Computed values

According to r²SCAN, YZr2TaO8 in P2/c has a volume per atom of 12 Å^3/atom.
According to r²SCAN, KUS3 in Pnma, No. 62 has a B_0 of 25 GPa.
According to a photodiode's simulation (drift-diffusion, with G0W0's gap and AMSET on r²SCAN's bands), Zn4Ga5Al3O16 in R-3m, No. 166 (wavelength: 213, thickness: 1000, diameter: 30, bias: 2, gap: G0W0, bands: semilocal) has a photodiode cut-off frequency of 17.76 GHz, a QE at 213 nm of 93 %, an efficiency-bandwidth product of 16.58 GHz and a saturation current density J_sat of 4857.5 A/cm².
At the r²SCAN level, PtVB5P6O26 in Pnc2, No. 30 shows a crystallographic density D_x of 3.34 g/cm3, an energy relative to competing phases of 34 meV atom⁻¹ and a cohesive energy (E_coh) of 5.81 eV atom⁻¹.
According to r²SCAN, the (301) surface of Co6NiCuB4 in Pm has a surface energy of 2.7 J/m2.
At the r²SCAN level, BaCaPCl in R3m shows a shear modulus G of 16 GPa and an E-modulus of 41 GPa.
At the r²SCAN level, the (10-15) surface of WRe2C2 in P63/mmc shows a workfunction of 4.7 eV.
According to r²SCAN, Y3SbTe6 in C2/m has a high-frequency dielectric constant ε_∞ of 10.09.